{"formula": "actinium cadmium bismuth oxide AcCd2BiO6", "sg": "R3", "case": "R3-ordered, unlike-pair fraction 50%", "xc": "r2SCAN", "energy relative to the R3 order with 71% unlike pairs [meV/atom]": -10.80}